Simulation summary

According to PBEsol + non-self-consistent spin-orbit coupling on rescaled r²SCAN geometries, a freestanding 1.11 nm (111) film of Ir in Fm-3m (thickness: 5 atomic layers, top-side adsorbate: ordered Cl at 7.8 atoms/nm², temperature: 300 K, transport direction: [1-21]) (remark: not checked against measurements; the adsorbed atoms are so close that they probably repel and overlap) has a ballistic electrical conductance per unit width with a rigid -0.2 eV shift of the Fermi level of 20.7 G₀/nm, a ballistic electrical conductance per unit width with a rigid -0.1 eV shift of the Fermi level of 21.0 G₀/nm, a ballistic electrical conductance per unit width with a rigid +0.1 eV shift of the Fermi level of 19.9 G₀/nm and a ballistic electrical conductance per unit width with a rigid +0.2 eV shift of the Fermi level of 19.4 G₀/nm.

According to optB88-vdW//r²SCAN+rVV10, the reaction O-H* + HfCpCl3 → O-Hf(C5H5)Cl2* + HCl (HfCpCl3 = trichloro(cyclopentadienyl)hafnium) at a full inhibitor layer of bis(dimethylamino)dimethylsilane (bound by SiMe2(NMe2)2 + H* → SiC4H12N* + C2H7N; 1.7 per nm²) on amorphous HfO2 with 6.7 OH per nm² (1.19 nm² cell) (remark: not checked against measurements; one patch of a glass that a learned potential made) has a ΔE_rxn (separated reactants → separated products) of 0.67 eV.

At the ωB97X-D3(BJ) level, the gas-phase reaction MoOF4 + SiF(OH)(OSiH3)2 → Mo(OSiF(OSiH3)2)(OH)F4 (second reactant: a molecular model of a silanol beside a fluoride; surface modeled: silica) shows a H···O separation in the product after cleavage of this bond of 3.41 Å, a MBO(H···O) for the cleaved bond in the product of 0.00, a r_Mo–O (new bond, product geometry) of 1.80 Å, a Mayer bond order of the new Mo-O bond in the product of 1.12, a r_H–O (new bond, product geometry) of 0.97 Å and a Mayer bond order of the new H-O bond in the product of 0.93.

According to r²SCAN-D4//ωB97X-D3(BJ), the gas-phase dissociative ionization e⁻ + ZrCpCl3 → ZrCl3⁺ + Cp + 2 e⁻ (remark: not checked against measurements) has a thermodynamic energy threshold E_thr at 0 K of 11.81 eV.

According to RPBE on r²SCAN geometries, W migration by the vacancy mechanism in Mo2N in I41/amd (on Mo's site, paired with a vacancy of Mo) (remark: not checked against measurements; the host's order may not be its lowest; the perfect host can distort, which makes this less sure; the ideal crystal is unstable in this method; a lower path may be missing; activation energies built on it missed their lab check) has an activation energy for migration in the [100] direction of 2.46 eV and an E_saddle,max (solute hops) − E_min (solute–vacancy pair) of 2.23 eV.

At the rev-vdW-DF2 level, Cu in place of one Si atom 4.5 Å below the Si-terminated CoSi2(111) surface (remark: this method missed its lab check on pure metals; the thin clean slab is slightly more stable with its upper planes slid) shows an energy to replace one silicon atom with copper using the elemental solids as reservoirs of 1.22 eV and an energy of segregation from the corresponding site 6.1 Å deep to this site (negative if favorable) of -0.01 eV.

According to r²SCAN+SOC, D022 NbNi3 (at the r2SCAN equilibrium geometry) has a ⟨vF⟩ of 4.89 ×10⁵ m/s.

At the transition-state theory on rev-vdW-DF2//r²SCAN+rVV10 level, (3-aminopropyl)triethoxysilane adsorbed on OH-terminated amorphous SiO2 (4.1 OH nm⁻²) (1.45 nm² periodic slab, gas held at 10 Pa) (remark: not checked against measurements; one patch of a glass that a learned potential made; the slab has a lower form) shows a log10(θ) at adsorption-desorption equilibrium for the intact molecule, 250 °C, reactions ignored of -2.3.

According to ωB97M-V/SMD//B3LYP-D4, the third transition state in the aqueous oxidation of the In-P bond of InCl2(H2O)-PH2 (a cluster model of InP) by H2O2 (3 further explicit waters, etchant at 1 mol/L, multistep oxidation; at this point: P-O forms, In-P breaks and O-O breaks) (remark: probably too high, as this functional overestimates saddles with a long O-O bond) has a WBI of the In–P bond to the leaving group of 0.20, a partial charge on the central In from IAO population analysis of 1.26 e and a leaving P atom charge (IAO) of 0.35 e.

At the one-shot HSE06 on r²SCAN+rVV10 orbitals and geometries level, a free-standing (01-12) film of 8 cation layers cut from α (corundum, R-3c) Al2O3 (indexed on a 4.8 × 4.8 × 13.0 Å cell, in-plane lattice relaxed, with areas as cut, bare) (remark: not checked against measurements; the k-mesh can miss a band edge) shows an electron affinity from the bulk CBM, averaged over both surfaces of -0.05 eV.

According to RPBE//rev-vdW-DF2, CH2NH* on Ru(10-15) (remark: the same calculation in rev-vdW-DF2 missed its lab check on binding energies) has a free energy of adsorption with harmonic vibrational contributions at 200 °C and 10 Pa of -0.33 eV, a free energy of adsorption with harmonic vibrational contributions at 300 °C and 10 Pa of -0.07 eV and a free energy of adsorption with harmonic vibrational contributions at 400 °C and 10 Pa of 0.19 eV.

According to HSE06+rVV10 on r²SCAN+rVV10 geometries, single Li atom on free-standing ML 1T-ZrS2 with a top-bottom S vacancy pair at the shortest possible separation (remark: the same calculation in r2SCAN+rVV10 missed its lab check; the empty opening is metastable) has a penetration transition-state energy vs. free atom of -1.17 eV and a transition-state energy for passing through the sheet, relative to an adatom on the pristine sheet of 1.78 eV.

At the r²SCAN on r²SCAN+rVV10 geometries level, the reaction Si-O + H2O → Si-OH + H-O of one molecule with one Si-O bond in a-ZrSiO4 (at one typical 1.67 Å bond of the attacked SiO4 unit, leaving O shared by 1 Si and 2 Zr, its other bonds at 126° and 129° to this one) (remark: barely checked against measurements; a learned potential made the glass; other bonds change too; probably about 0.2 eV too low, to judge by coupled cluster on molecules; the search is unsure in glasses with a metal; the attacked bond doesn't fully break) shows a reaction barrier measured from the free molecule and the empty glass of 1.42 eV.

According to hybrid DFT (HSE06), tetragonal P42/nmc Hf0.5Zr0.5O2 with Ti substituting 12.5% of the cations (0 GPa, Hf14Zr14Ti4O64 quasirandom supercell, single configuration) (remark: the same calculation in r2SCAN+rVV10 missed its lab check; the tetragonal cell is distorted, and is tetragonal only on average) has an average low-frequency dielectric constant at constant strain of 46.7, a lowest principal static κ at fixed strain of 19.6, an ε2^S (static, ε1^S ≤ ε2^S ≤ ε3^S, principal values) of 45.9 and a highest principal static k value at fixed strain of 74.7.

According to ωB97X-D3(BJ), gaseous GeFBr⁻ (doublet, anion of: bromofluorogermylene) has a stockholder (Hirshfeld) charge on Ge of -0.21 e, a stockholder (Hirshfeld) charge on F of -0.35 e, a stockholder (Hirshfeld) charge on Br of -0.43 e, a net Hirshfeld spin population at the Ge site of 0.87, a net Hirshfeld spin population at the F site of 0.06 and a net Hirshfeld spin population at the Br site of 0.07.

At the r²SCAN (VASP) level, P-site C at the (111) ISF in AlP in F-43m (q = -1) shows a Bader charge of C at the site nearest the fault plane of -2.8 e, a closest carbon–aluminum contact at the position nearest the plane of the fault of 2.006 Å, an off-site shift Δr(C) at the site closest to the fault of 0.00 Å, a net atomic charge of C from Bader analysis, far from the fault of -2.8 e, a minimum C–Al distance far from the fault plane of 2.005 Å and a C off-site displacement (far from the fault plane) of 0.00 Å.

At the rev-vdW-DF2//r²SCAN+rVV10 level, the reaction GaH2* + F* → Ga vacancy + GaH2F(g) at a top Ga atom (originally bonded to 3 F and 2 O) on fluorinated β-Ga2O3(010), with 11.6 F per nm² (1.37 nm² cell) (remark: not checked against measurements; a state may be metastable; the surface is metastable, as it has a lower form) shows an energy to desorb the etch product of 2.96 eV.

At the DFT (r2SCAN) level, a Mo-on-Sn substitution (Mo_{Sn}) in rutile SnO2 (q = +2) (remark: such values missed their lab check) shows an O 1s ΔBE (initial state, defective minus perfect crystal, 4-atom average at 1.9 Å from the defect center) of 1.56 eV, an O 1s ΔBE (initial state, defective minus perfect crystal, 2-atom average at 2.0 Å from the defect center) of 1.29 eV and an O 1s ΔBE (initial state, defective minus perfect crystal, 4-atom average at 3.6 Å from the defect center) of 0.62 eV.

According to ωB97M-V//PBE0-D3(BJ), the gas-phase reaction AlH2F → AlH2 + F (remark: not checked against measurements) has a reaction enthalpy for bond cleavage at 298 K of 664.6 kJ mol⁻¹, a ΔG_rxn at 298 K and 1 bar of 625 kJ mol⁻¹, a ΔG_rxn at 500 K and 1 bar of 598 kJ mol⁻¹ and a ΔG_rxn at 700 K and 1 bar of 571 kJ mol⁻¹.

At the ωB97X-D3(BJ) level, gaseous LaHEt2⁺ (doublet, rearranged, cation of: diethylhydridolanthanum) shows a shortest La–H distance of 2.071 Å and a shortest La–C distance of 2.375 Å.

According to PBE0-D3(BJ)/SMD//B3LYP-D4, the Si-O bond-breaking step in the wet etch of Si(OSiH3)2(CH3)-OSiH3 (low-k organosilicate glass cluster model) by aqueous HF with HCl (reactants plus 3 explicit H2O, preformed etchant complex conc. 1 M, associative mechanism) (remark: this method missed its lab check; in ωB97M-V/SMD it lies below a neighboring minimum, so is no barrier from that side) has a ΔG(isolated reactants → transition state 2) for cleavage of the Si–O bond at 25 °C of 62.4 kJ mol⁻¹.

According to ωB97M-V//ωB97X-D3(BJ), formation of the NH2⁻ fragment ion from gas-phase InF(NH2)2⁻ by neutral loss of InF(NH2) (remark: not checked against measurements) has a fragmentation energy at 0 K of 3.30 eV.

At the r²SCAN+rVV10 level, beryllium-substituted zincblende Al0.67Sc0.33N with a cation-site dopant fraction of 6.25% balanced by vacancies at 2.08% of the nitrogen positions (0 GPa, Al29Sc16Be3N47 quasirandom supercell, single configuration) (remark: not checked against measurements) shows a total energy difference with respect to the wurtzite phase of 112.1 meV per formula unit.

At the optB88-vdW//rev-vdW-DF2 level, the reaction NH3* → NH2* + H* on Mo(111) (remark: the same calculation in rev-vdW-DF2 missed its lab check) shows a forward barrier Ea,fwd, referenced to the adsorbed reactant of 0.84 eV and an ETS relative to the gas-phase reactant of -0.26 eV.

According to r²SCAN+rVV10, w-Al0.67Sc0.33N:Lu with Lu at 8.33% of cation sites (0 GPa, Al28Sc16Lu4N48 quasirandom supercell, single configuration) (remark: this method missed its lab check) has a kt² of 23.5 %.

According to ωB97X-D3(BJ), gaseous CoCl (name: cobalt monochloride) has a Co–Cl separation of 2.103 Å.

At the LDA on r²SCAN+rVV10 geometries level, an unsupported 8-cation-layer (101) slab cleaved from ferroelectric o-ZrO2 (Pca21) (clean slab at +3% equibiaxial strain, polar axis along [001]) (remark: not checked against measurements; includes the effect of the field from its faces' net charge; it may have no barrier to the lower form; only metastable) shows a (E_slab − N·E_bulk)/(2A), with E_bulk at the same strain as the slab of 1.691 J m-2 and an energy above the unstrained bulk P21/c phase of 658.9 meV per cation.

At the LAK ΔSCF on r²SCAN geometries level, a Ga atom (neighbours O at 1.79, 1.85, 1.85 and 1.87 Å; nearest metal In at 3.07 Å) in amorphous In-Ga-Zn oxide (In:Ga:Zn = 10:1:1) (defect-free, quenched sample 2) (remark: not checked against measurements; a learned potential made the glass) shows a Ga 2p binding energy relative to the average for gallium in the defect-free film of -0.11 eV.

At the rev-vdW-DF2 level, the reaction Cu(hfac)2* + O* → Cu(CF3C(O)CC(CF3)O)(hfac)* + OH* on Cu(111) (hfac: hexafluoroacetylacetonate) (remark: this method puts whole depositions too far uphill) shows a reaction energy E_rxn, non-interacting separate adsorbates of -0.21 eV.

At the r²SCAN+SOC + Boltzmann transport with a constant mean free path level, LaNiSb in P63/mmc (at the r2SCAN equilibrium geometry) (remark: not checked against measurements) shows a three-axis average of the transverse orbital MR at a field-mean free path product of 100 T nm of 2.1 %, a three-axis average of the transverse orbital MR at a field-mean free path product of 1000 T nm of 51 %, an orbital Δρ/ρ (B ∥ I, three-axis average, Bℓ = 100 T nm) of 0.056 % and an orbital Δρ/ρ (B ∥ I, three-axis average, Bℓ = 1000 T nm) of 0.91 %.

At the scalar-relativistic LDA level, a two-atom system of uncharged Ar and Mn in free space (lowest state found, E(AB) − E(A) − E(B)) (remark: not checked against measurements) shows a pair potential V(r) at r = 1.1 Å of 45.79 eV, a pair potential V(r) at r = 1.2 Å of 30.56 eV, a pair potential V(r) at r = 1.3 Å of 20.48 eV, a pair potential V(r) at r = 1.4 Å of 13.64 eV, a pair potential V(r) at r = 1.5 Å of 9.105 eV and a pair potential V(r) at r = 1.6 Å of 6.173 eV.

According to DFT (PBEsol), Rh_5/θ-TaN(0001):NH (1 ML, on the next N sites) (non-reacted adsorption configuration) (remark: the same calculation in r2SCAN+rVV10 missed its lab check; a lower flat form between the capping groups may have been missed; an idealized termination) has an energy of the heaped or upright form less the flat-lying form of -2.87 eV.